Calculated properties

According to DFT (r2SCAN), the (100) surface of monoclinic La₂Fe₂Si₂C (C2/m) (FeSi-terminated, with FeSi beneath and, on the other side, La-terminated, with C beneath) has a mean specific surface energy of 1.61 J/m² and an average isotropic surface stress (positive = tensile) of 0.3 N/m.